Simulation summary

[LDA] Al2Te3Se2 (Cm): volume = 26.9 Å³ per atom
[r2SCAN+rVV10] B2Al2P3Sb (R3m): density of states within about 0.2 eV of the Fermi level = 0.214 states/eV per atom
[PET-OMat-S (machine-learned potential)] CoNi2In2 (P3m1): volume = 16.0 Å³ per atom
[LDA] NiAlAs (F-43m): bulk modulus = 138 GPa
[rVV10] Zr3STe5 (P3m1) (remark: without LO-TO splitting): top optical phonon = 261 cm⁻¹
[r2SCAN] TiRu4Al3 (I4/mmm): energy of formation = -0.79 eV per atom
[SevenNet-l3i5 (machine-learned potential)] TaMoRu4Pt2 (I4/mmm) (remark: without LO-TO splitting): top optical phonon = 207 cm⁻¹
[PET-OMAD-S (machine-learned potential)] MgHfIrIn (F-43m): volume = 17.5 Å³ per atom
[rVV10] TiMn2S6 (P-3m1): bulk modulus = 40 GPa
[r2SCAN] Lu6N3S2O (C2/m): lowest optical phonon at the zone centre (negative if imaginary) = 86.45 cm⁻¹
[r2SCAN] KAgF2 (P63/mmc), +3% biaxial strain in the (11-20) plane (remark: without LO-TO splitting): top optical phonon = 341 cm⁻¹
[r2SCAN] Sc3Pd2Ga3Si (P-62m): energy of formation = -0.78 eV per atom
[PBEsol] Ga2Al2N3P (P3m1), +1.6% (0001) biaxial strain: lowest optical phonon at the zone centre (negative if imaginary) = 72.81 cm⁻¹
[r2SCAN] ScTiAg8 (P4/m): volume = 17.3 Å³ per atom
[SG4] chalcopyrite-type CuPN2, under uniaxial strain of +0.75% in the [110] direction: volume = 9.5 Å³ per atom
[PET-MAD-S 1.6 (machine-learned potential)] LaO2 (P-1) (remark: without LO-TO splitting): top optical phonon = 763 cm⁻¹
[RPA@PBEsol] Au3Rh (Pm-3m) (remark: doubtful: it includes the strain energy of another functional's geometry): energy of formation = 0.16 eV per atom
[PBEsol] ordered Sn0.5Ge0.5O2 (Pmmm), under uniaxial strain of +1.5% in the [100] direction (remark: without LO-TO splitting): top optical phonon = 828 cm⁻¹
[BEEF-vdW] LaSc2H3At6 (Cm): energy of formation = -1.04 eV per atom
[r2SCAN] Mg4LaAl3 (P4/mmm): resistivity at 300 K = 13.8 μΩ cm
[PBEsol] BaAu2GaGe (I-4m2): energy of formation = -0.55 eV per atom
[BLYP] Cs2CaCd2S4 (C2/m), lattice fixed to that of Cs2CaCd2Se4: computed smallest direct gap = 1.828 eV
[HSE06] LiCd2AlS4 (I-42m): computed smallest direct gap = 3.414 eV, hole mass (harmonic mean over directions) = 0.562 m_e
[HSE06] LaPd3Au2 (P6/mmm): computed band gap = 0.00 eV